First-principles data

Task: estimate the r²SCAN on r²SCAN+rVV10 geometries result for 2H-stacked MoSe2 (P63/mmc) in which niobium substitutes for 3.12% of the molybdenum atoms (impurity density 5.0×10²⁰ cm⁻³) (bulk layered host at its undoped r2SCAN+rVV10 lattice constants, regularly spaced neutral dopants, without spin-orbit effects) (remark: not checked against measurements).
Answer: energy of the conduction valley at 0.25 of the way from K to H relative to the band edge (undoped host) 0.179 eV, change on doping in the energy of the conduction valley at 0.25 of the way from K to H relative to the band edge 0.004 eV, depth of the valence valley at K below the valence band edge (undoped host) 0.323 eV and change on doping in the depth of the valence valley at K below the valence band edge -0.054 eV

Q: What does r²SCAN on r²SCAN+rVV10 geometries give for 2H-stacked WS2 (P63/mmc) in which phosphorus substitutes for 2.08% of the sulfur atoms (impurity density 7.7×10²⁰ cm⁻³) (bulk layered host at its undoped r2SCAN+rVV10 lattice constants, regularly spaced neutral dopants, without spin-orbit effects) (remark: not checked against measurements)?
A: The energy of the conduction valley at 0.25 of the way from K to H relative to the band edge (undoped host) is 0.168 eV and the change on doping in the energy of the conduction valley at 0.25 of the way from K to H relative to the band edge is 0.002 eV.

Q: What does r²SCAN on r²SCAN+rVV10 geometries give for 2H-stacked MoSe2 (P63/mmc) in which arsenic substitutes for 1% of the selenium atoms (impurity density 3.2×10²⁰ cm⁻³) (bulk layered host at its undoped r2SCAN+rVV10 lattice constants, regularly spaced neutral dopants, without spin-orbit effects) (remark: not checked against measurements)?
A: The energy of the conduction valley at 0.25 of the way from K to H relative to the band edge (undoped host) is 0.179 eV, the change on doping in the energy of the conduction valley at 0.25 of the way from K to H relative to the band edge is -0.004 eV, the depth of the valence valley at K below the valence band edge (undoped host) is 0.323 eV and the change on doping in the depth of the valence valley at K below the valence band edge is -0.017 eV.

Q: What does r²SCAN on r²SCAN+rVV10 geometries give for 2H-WSe2 (P63/mmc) with N on 1.56% of the Se sites (5.0×10²⁰ cm⁻³) (bulk layered crystal, periodic array of neutral dopants, at the undoped r2SCAN+rVV10 lattice, no spin-orbit coupling) (remark: not checked against measurements; its carriers are neither clearly free nor bound)?
A: The energy of the conduction valley at 0.25 of the way from K to H relative to the band edge (undoped host) is 0.255 eV, the change on doping in the energy of the conduction valley at 0.25 of the way from K to H relative to the band edge is -0.086 eV and the depth of the valence valley at K below the valence band edge (undoped host) is 0.224 eV.

Q: What does TASK on r²SCAN+rVV10 geometries give for 2H-stacked WS2 (P63/mmc) in which niobium substitutes for 2% of the tungsten atoms (impurity density 3.7×10²⁰ cm⁻³) (bulk layered host at its undoped r2SCAN+rVV10 lattice constants, regularly spaced neutral dopants, without spin-orbit effects) (remark: not checked against measurements)?
A: The energy of the conduction valley at 0.25 of the way from K to H relative to the band edge (undoped host) is 0.022 eV and the change on doping in the energy of the conduction valley at 0.25 of the way from K to H relative to the band edge is 0.012 eV.

Q: What does LAK on r²SCAN+rVV10 geometries give for 2H-WSe2 (P63/mmc) with N on 6.25% of the Se sites (2.0×10²¹ cm⁻³) (bulk layered crystal, periodic array of neutral dopants, at the undoped r2SCAN+rVV10 lattice, no spin-orbit coupling) (remark: not checked against measurements; its carriers are neither clearly free nor bound)?
A: The energy of the conduction valley at 0.25 of the way from K to H relative to the band edge (undoped host) is 0.263 eV, the change on doping in the energy of the conduction valley at 0.25 of the way from K to H relative to the band edge is -0.309 eV and the depth of the valence valley at K below the valence band edge (undoped host) is 0.222 eV.

Task: estimate the LAK on r²SCAN+rVV10 geometries result for 2H-phase MoSe2 (P63/mmc) with 12.5% substitution of Re for Mo (dopant density 2.0×10²¹ cm⁻³) (bulk layered host at its undoped r2SCAN+rVV10 lattice constants, regularly spaced neutral dopants, without spin-orbit effects) (remark: not checked against measurements).
Answer: energy of the conduction valley at 0.25 of the way from K to H relative to the band edge (undoped host) 0.172 eV, depth of the valence valley at K below the valence band edge (undoped host) 0.315 eV and change on doping in the depth of the valence valley at K below the valence band edge -0.003 eV

Q: What does r²SCAN on r²SCAN+rVV10 geometries give for 2H-stacked WS2 (P63/mmc) in which chlorine substitutes for 1.56% of the sulfur atoms (impurity density 5.7×10²⁰ cm⁻³) (bulk layered host at its undoped r2SCAN+rVV10 lattice constants, regularly spaced neutral dopants, without spin-orbit effects) (remark: not checked against measurements)?
A: The energy of the conduction valley at 0.25 of the way from K to H relative to the band edge (undoped host) is 0.168 eV and the change on doping in the energy of the conduction valley at 0.25 of the way from K to H relative to the band edge is 0.086 eV.

Q: What does LAK on r²SCAN+rVV10 geometries give for 2H-stacked WS2 (P63/mmc) in which phosphorus substitutes for 1% of the sulfur atoms (impurity density 3.7×10²⁰ cm⁻³) (bulk layered host at its undoped r2SCAN+rVV10 lattice constants, regularly spaced neutral dopants, without spin-orbit effects) (remark: not checked against measurements)?
A: The energy of the conduction valley at 0.25 of the way from K to H relative to the band edge (undoped host) is 0.163 eV and the change on doping in the energy of the conduction valley at 0.25 of the way from K to H relative to the band edge is -0.002 eV.

Q: What does HSE06 on r²SCAN+rVV10 geometries give for 2H-phase WS2 (P63/mmc) with 6.25% substitution of P for S (dopant density 2.3×10²¹ cm⁻³) (bulk layered host at its undoped r2SCAN+rVV10 lattice constants, regularly spaced neutral dopants, without spin-orbit effects) (remark: not checked against measurements)?
A: The energy of the conduction valley at 0.25 of the way from K to H relative to the band edge (undoped host) is 0.125 eV and the change on doping in the energy of the conduction valley at 0.25 of the way from K to H relative to the band edge is -0.014 eV.

Task: estimate the HSE06 on r²SCAN+rVV10 geometries result for 2H-phase MoSe2 (P63/mmc) with 6.25% substitution of Cl for Se (dopant density 2.0×10²¹ cm⁻³) (bulk layered host at its undoped r2SCAN+rVV10 lattice constants, regularly spaced neutral dopants, without spin-orbit effects) (remark: not checked against measurements; its carriers are neither clearly free nor bound).
Answer: energy of the conduction valley at 0.25 of the way from K to H relative to the band edge (undoped host) 0.171 eV, depth of the valence valley at K below the valence band edge (undoped host) 0.274 eV and change on doping in the depth of the valence valley at K below the valence band edge -0.036 eV

Q: What does r²SCAN on r²SCAN+rVV10 geometries give for 2H-stacked WS2 (P63/mmc) in which chlorine substitutes for 2.08% of the sulfur atoms (impurity density 7.7×10²⁰ cm⁻³) (bulk layered host at its undoped r2SCAN+rVV10 lattice constants, regularly spaced neutral dopants, without spin-orbit effects) (remark: not checked against measurements)?
A: The energy of the conduction valley at 0.25 of the way from K to H relative to the band edge (undoped host) is 0.168 eV and the change on doping in the energy of the conduction valley at 0.25 of the way from K to H relative to the band edge is 0.093 eV.

Q: What does r²SCAN on r²SCAN+rVV10 geometries give for 2H-stacked WSe2 (P63/mmc) in which vanadium substitutes for 3.12% of the tungsten atoms (impurity density 5.0×10²⁰ cm⁻³) (bulk layered host at its undoped r2SCAN+rVV10 lattice constants, regularly spaced neutral dopants, without spin-orbit effects) (remark: not checked against measurements)?
A: The energy of the conduction valley at 0.25 of the way from K to H relative to the band edge (undoped host) is 0.255 eV, the change on doping in the energy of the conduction valley at 0.25 of the way from K to H relative to the band edge is -0.025 eV, the depth of the valence valley at K below the valence band edge (undoped host) is 0.225 eV and the change on doping in the depth of the valence valley at K below the valence band edge is -0.039 eV.

Task: estimate the r²SCAN on r²SCAN+rVV10 geometries result for 2H-MoSe2 (P63/mmc) with N on 2.08% of the Se sites (6.7×10²⁰ cm⁻³) (bulk layered crystal, periodic array of neutral dopants, at the undoped r2SCAN+rVV10 lattice, no spin-orbit coupling) (remark: not checked against measurements; its carriers are neither clearly free nor bound).
Answer: energy of the conduction valley at 0.25 of the way from K to H relative to the band edge (undoped host) 0.179 eV, change on doping in the energy of the conduction valley at 0.25 of the way from K to H relative to the band edge -0.105 eV and depth of the valence valley at K below the valence band edge (undoped host) 0.322 eV

Task: estimate the LAK on r²SCAN+rVV10 geometries result for 2H-WSe2 (P63/mmc) with Nb on 4.17% of the W sites (6.7×10²⁰ cm⁻³) (bulk layered crystal, periodic array of neutral dopants, at the undoped r2SCAN+rVV10 lattice, no spin-orbit coupling) (remark: not checked against measurements).
Answer: energy of the conduction valley at 0.25 of the way from K to H relative to the band edge (undoped host) 0.262 eV, change on doping in the energy of the conduction valley at 0.25 of the way from K to H relative to the band edge 0.024 eV, depth of the valence valley at K below the valence band edge (undoped host) 0.222 eV and change on doping in the depth of the valence valley at K below the valence band edge -0.033 eV

Q: What does r²SCAN on r²SCAN+rVV10 geometries give for 2H-WSe2 (P63/mmc) with N on 2.08% of the Se sites (6.7×10²⁰ cm⁻³) (bulk layered crystal, periodic array of neutral dopants, at the undoped r2SCAN+rVV10 lattice, no spin-orbit coupling) (remark: not checked against measurements; its carriers are neither clearly free nor bound)?
A: The energy of the conduction valley at 0.25 of the way from K to H relative to the band edge (undoped host) is 0.255 eV, the change on doping in the energy of the conduction valley at 0.25 of the way from K to H relative to the band edge is -0.110 eV and the depth of the valence valley at K below the valence band edge (undoped host) is 0.224 eV.